monoclinic HfO2 (P21/c), Si on Hf's site next to interstitial Li, in its lowest form at each charge by r²SCAN (remark: not checked against measurements) -> lowest principal value of the defect elastic dipole, q = -1, Fermi energy at the valence-band maximum (expansion positive) 7.3 eV, elastic dipole tensor, middle principal component, q = -1, E_F at VBM, positive if the defect expands the lattice 10.1 eV, largest principal elastic dipole component, q = -1, Fermi level referenced to and set at the VBM (positive sign for lattice dilation) 21.7 eV
gallium mononitride, (Fe_Ga–Zn_Ga) defect complex, in its lowest form at each charge by HSE (remark: not checked against measurements) -> algebraically smallest eigenvalue of P_ij, the elastic dipole tensor, in the 0 charge state (positive if the crystal expands) -1.4 eV, P_2 (q = 0), elastic dipole tensor eigenvalue with P_1 ≤ P_2 ≤ P_3 (positive for expansion) 4.0 eV, highest principal component of the elastic dipole tensor, P_max (charge state 0, positive for expansion of the host) 4.4 eV
theta-aluminum(III) oxide (C2/m), Niᵢ center, in the lowest form on its migration path by HSE (remark: not checked against measurements) -> algebraically smallest eigenvalue of P_ij, the elastic dipole tensor, in the 0 charge state (positive if the crystal expands) 9.3 eV, P_2 (q = 0), elastic dipole tensor eigenvalue with P_1 ≤ P_2 ≤ P_3 (positive for expansion) 16.7 eV, highest principal component of the elastic dipole tensor, P_max (charge state 0, positive for expansion of the host) 19.0 eV
sinoite (disilicon dinitride oxide), Asᵢ center, in the lowest form on its migration path by DD-r2SCAN (remark: a rival form or path lies close; not checked against measurements) -> lowest principal value of the defect elastic dipole, q = +1, Fermi energy at the valence-band maximum (expansion positive) -0.1 eV, elastic dipole tensor, middle principal component, q = +1, E_F at VBM, positive if the defect expands the lattice 5.4 eV, largest principal elastic dipole component, q = +1, Fermi level referenced to and set at the VBM (positive sign for lattice dilation) 12.6 eV
elemental silicon, (Al_Si–S_Si) defect complex, in its lowest form at each charge by r²SCAN -> algebraically smallest eigenvalue of P_ij, the elastic dipole tensor, in the 0 charge state (positive if the crystal expands) -0.9 eV, P_2 (q = 0), elastic dipole tensor eigenvalue with P_1 ≤ P_2 ≤ P_3 (positive for expansion) 1.0 eV, highest principal component of the elastic dipole tensor, P_max (charge state 0, positive for expansion of the host) 7.9 eV
4H-carborundum (P6₃mc), (Ge_Si–V_C) defect complex, in its lowest form at each charge by DD-r2SCAN (remark: not checked against measurements) -> lowest principal value of the defect elastic dipole, q = +2, Fermi energy at the valence-band maximum (expansion positive) -1.1 eV, elastic dipole tensor, middle principal component, q = +2, E_F at VBM, positive if the defect expands the lattice 3.2 eV, largest principal elastic dipole component, q = +2, Fermi level referenced to and set at the VBM (positive sign for lattice dilation) 6.4 eV
beta-trisilicon tetranitride, (C_N–C_N) defect complex, in its lowest form at each charge by HSE (remark: not checked against measurements) -> algebraically smallest eigenvalue of P_ij, the elastic dipole tensor, in the 0 charge state (positive if the crystal expands) -9.1 eV, P_2 (q = 0), elastic dipole tensor eigenvalue with P_1 ≤ P_2 ≤ P_3 (positive for expansion) 13.5 eV, highest principal component of the elastic dipole tensor, P_max (charge state 0, positive for expansion of the host) 13.5 eV
cubic Sc2O3 (Ia-3), Al on Sc's site next to a vacancy of Sc, in its lowest form at each charge by r²SCAN (remark: the supercell may bias an open shell's anisotropy; not checked against measurements) -> algebraically smallest eigenvalue of P_ij, the elastic dipole tensor, in the 0 charge state (positive if the crystal expands) -10.8 eV, P_2 (q = 0), elastic dipole tensor eigenvalue with P_1 ≤ P_2 ≤ P_3 (positive for expansion) -4.4 eV, highest principal component of the elastic dipole tensor, P_max (charge state 0, positive for expansion of the host) -1.6 eV